First-principles data

crystal, space group, system, functional, remark, result
Y₂CoZn, Fm3̄m, "neutral Y vacancy, 32-atom simulation cell", DFT (PBEsol), -, density of states within about 0.4 eV of the Fermi energy 0.782 states/eV per atom
Cs₂GeCl₄Br₂, I4/mmm, -, DFT (LDA), -, theoretical band gap Eg 1.60 eV
Sr₃Zn₂Sn₂(010) slab, Immm, film thickness 12.0 Å, DFT (r2SCAN), -, average nearest-neighbor distance 2.920 Å; vertical distance between the film's topmost and bottommost nuclei 9.852 Å; smallest interatomic separation 2.409 Å
Ni₂Mo₃O₈, P6₃mc, "Ni-site Zn (6-fold site), substitution level 1/4", DFT (r2SCAN), "doubtful: the cells may differ in a second way, such as a distortion that only some of them made, so their differences needn't come from the stated change", a 5.746 Å; unit cell dimension c 10.21 Å; average distance from the dopant site to its 6 nearest neighbors 2.124 Å; relative variation of the volume per atom 3.702 %
NiGaSnSiO₆, R3, -, PET-OMat-S (machine-learned potential), doubtful: the cell and its end members may not have kept one structure, ΔH_mix relative to NiGaSi₂O₆ (R3) and NiGaSn₂O₆ (R3) 46.02 meV atom⁻¹
Ba2PtPd, P21/m, -, DFT (PBEsol), -, formation energy -0.61 eV/atom
BaGa₂O₄ (barium gallate), Ama2, -, DD-r2SCANH, -, theoretical maximum bandgap in the neighbourhood of the Fermi energy 6.332 eV; theoretical HOMO-LUMO energy gap ΔEHL 6.332 eV
La₂YNi(110) slab, Pnma, film thickness 8.6 Å, hybrid DFT (HSE06), -, theoretical band gap Eg 0.00 eV
ordered MgSe₀.₅Te₀.₅, R3̄m, "neutral Mg vacancy, 52-atom simulation cell", DFT (r2SCAN), -, mean radial displacement of the defect's first coordination shell (positive outward) 0.065 Å; maximum host-atom displacement 0.152 Å
Ta₃Cr₈Ga, P3m1, "Cr-site Mo (site 2 of 4), substitution level 1/24", optB88-vdW, -, density of states within about 0.4 eV of the Fermi energy 0.876 states/eV per atom
VPd₅(100) slab, Cmmm, film thickness 7.7 Å, SevenNet-0 (machine-learned potential), -, surface energy σ 1.40 J m⁻²
MnAsS₄, -, "neutral Mn vacancy in a sheet, 36-atom simulation cell", DFT (r2SCAN), -, density of states within about 0.4 eV of the Fermi energy 0.314 states/eV per atom; spin polarization P close to the Fermi level -9.68 %; net μ_spin per cell 12.3 μB; maximum local spin moment 2.879 μB
HfMnIr2, Fm-3m, "(110) surface, 6.7 Å film", v2-sregTM, -, work function φ 4.65 eV
Yb₂AgAuIn₄, Amm2, -, AM05, doubtful: it includes the strain energy of another functional's geometry, ΔH_mix relative to YbAuIn₂ (Cmcm) and YbAgIn₂ (Cmcm) 2.845 meV atom⁻¹
Na2ZnSiSe4, I-4, "(100) surface, 10.0 Å film", HISS, -, ionization potential 6.69 eV
Rh₄PtAl₅, P4/mmm, "neutral Rh vacancy (site 1 of 2), 40-atom simulation cell", optPBE-vdW, -, density of states within about 0.4 eV of the Fermi energy 0.332 states/eV per atom
Ti₃Ge(010) slab, Cmcm, film thickness 9.1 Å, hybrid DFT (HSE06), -, work function φ 4.52 eV
W₄Mo₃C₇, P6̄m2, -, DFT (LDA), -, density of states within about 0.4 eV of the Fermi energy 0.200 states/eV per atom
PbFCl-type NdSF, -, -, DFT (LDA), -, maximum local spin moment 3.060 μB
RbSr₂TaO₅(010) slab, Immm, film thickness 12.5 Å, hybrid DFT (HSE06), -, electron affinity (EA) 2.65 eV
ZrTe₃ (zirconium tritelluride), P2₁/m, "Te-site Se (site 3 of 3), substitution level 1/24", rVV10, -, ΔE_sub -0.29 eV
CdZn₄Se₂Te₃(010) slab, Cm, film thickness 8.5 Å, DFT (r2SCAN), -, electron affinity (EA) 3.51 eV
InGaSSe, Pmn2₁, -, DFT (LDA), -, volume per atom 22.0 Å3/atom
Mg₂AuZn₃, R3̄m, -, optPBE-vdW, -, density of states within about 0.4 eV of the Fermi energy 0.247 states/eV per atom